RuB2 [Pmmn] by r2SCAN -> density of states within about 0.4 eV of the Fermi energy 0.228 states/eV per atom